DFT-PBEsol gives a slab cut parallel to the (110) plane of Mn2FeGa (about 8 Å thick) (remark: doubtful) a magnetic moment per atom of 0.85 Bohr magnetons per atom. DFT-r2SCAN predicts that the (100) surface of UFe2Si2 (I4/mmm) (7.8 Å film) (remark: doubtful) has a magnetic moment per atom of 0.22 Bohr magnetons per atom. HISS predicts that the (1 0 0) facet of Sr2MnO3Cl (P4/nmm, no. 129) (9.6 Å film) has a magnetic moment per atom of 0.57 Bohr magnetons per atom. WC gives a slab cut parallel to the (10-10) plane of Ti2Sn (about 8 Å thick, with Ga for the outermost Sn) a magnetic moment per atom of 0.13 Bohr magnetons per atom. LDA+U gives the (11-20) facet of RbAmO2F2 (R-3m, no. 166) (4.2 Å film) a magnetic moment per atom of 0.67 Bohr magnetons per atom. DFT-HSE06 gives rubidium nickel tribromide (P63/mmc, no. 194) (remark: not the ground state) a magnetic moment per atom of 0.40 Bohr magnetons per atom. DFT-PBEsol predicts that the (1 0 0) facet of U2Co2Al (P4/mbm, no. 127) (7.0 Å film) has a magnetic moment per atom of 0.44 Bohr magnetons per atom. vdW-DF-cx predicts that the (10-10) facet of Mn2ZnO6 (P-31m, no. 162) (12.4 Å film) has a magnetic moment per atom of 0.44 Bohr magnetons per atom. DFT-HSE06 gives U2OsAl3 (P63/mmc, no. 194) a magnetic moment per atom of 0.94 Bohr magnetons per atom. DFT-HSE06 predicts that RuFeRhGa (F-43m, no. 216) has a magnetic moment per atom of 1.07 Bohr magnetons per atom. DFT-PBEsol gives the (0 0 1) facet of beta-BFO (5.4 Å film) (remark: not the ground state) a magnetic moment per atom of 0.80 Bohr magnetons per atom. HSE12s predicts that the (11-20) facet of RbCrVCl6 (P312, no. 149) (12.4 Å film) has a magnetic moment per atom of 0.67 Bohr magnetons per atom. DFT-HSE06 predicts that a slab cut parallel to the (10-10) plane of CoNiGe (about 11 Å thick (on the ordered crystal's own axes), with Ru for the outermost Co) has a magnetic moment per atom of 0.55 Bohr magnetons per atom. DFT-HSE06 gives a slab cut parallel to the (11-20) plane of Mn2ZnC (about 8 Å thick (on the ordered crystal's own axes)) a magnetic moment per atom of 1.46 Bohr magnetons per atom. DFT-r2SCAN gives the (11-20) facet of Ru2CoNi (P-6m2, no. 187) (7.8 Å film) a magnetic moment per atom of 0.80 Bohr magnetons per atom. DFT-PBEsol gives a slab cut parallel to the (0001) plane of NbRu3 (about 9 Å thick, with Co for the outermost Ru) a magnetic moment per atom of 0.44 Bohr magnetons per atom. DFT-r2SCAN predicts that the (110) surface of RbCrCl3 (C2/c) (12.0 Å film) (remark: not the ground state) has a magnetic moment per atom of 0.80 Bohr magnetons per atom. DFT-HSE06 gives the (1 0 0) facet of IrRh2Co4 (C2/m, no. 12) (8.5 Å film) a magnetic moment per atom of 1.54 Bohr magnetons per atom. SCAN+rVV10 gives MnAu4Ag (P4/mmm, no. 123) (remark: not the ground state) a magnetic moment per atom of 0.74 Bohr magnetons per atom. DFT-PBEsol predicts that the (1 0 0) facet of GdFe2B2 (I4/mmm, no. 139) (5.4 Å film) has a magnetic moment per atom of 1.90 Bohr magnetons per atom. OFR2 gives WTi2S6 (P-31m, no. 162) a magnetic moment per atom of 0.20 Bohr magnetons per atom. optB88-vdW gives a slab cut parallel to the (11-20) plane of barium hexafluoronickelate(IV) (about 11 Å thick, with Cl for the outermost F) a magnetic moment per atom of 0.12 Bohr magnetons per atom. DFT-PBEsol gives CoPdNi4 (Cmmm, no. 65) a magnetic moment per atom of 0.78 Bohr magnetons per atom. DFT-r2SCAN gives the (11-20) surface of RuCo2Ag (P3m1) (6.6 Å film) a magnetic moment per atom of 1.23 Bohr magnetons per atom. DFT-PBEsol predicts that the (110) surface of Fe3Pt2Ni (P4/mmm) (3.7 Å film) has a magnetic moment per atom of 1.77 Bohr magnetons per atom. OFR2 gives FePt4Pd4 (I4/mmm, no. 139) a magnetic moment per atom of 0.61 Bohr magnetons per atom. MS0 gives the (010) surface of CeCrS3 (Pnma) (7.4 Å film) a magnetic moment per atom of 0.80 Bohr magnetons per atom. AM05 gives the (101) surface of Ta5Fe (P4/mmm) (12.1 Å film) a magnetic moment per atom of 0.03 Bohr magnetons per atom. HSEsol predicts that the (10-10) facet of MoCo5 (P-62m, no. 189) (7.5 Å film) has a magnetic moment per atom of 1.56 Bohr magnetons per atom. LAK gives Sr3Fe2PbO9 (P-3m1, no. 164) a magnetic moment per atom of 0.53 Bohr magnetons per atom. DFT-PBEsol predicts that Rb2MgCrH6 (P-3m1, no. 164) has a magnetic moment per atom of 0.20 Bohr magnetons per atom. DFT-PBEsol gives Co2Pt3NiCuAu (P-1) a magnetic moment per atom of 0.62 Bohr magnetons per atom.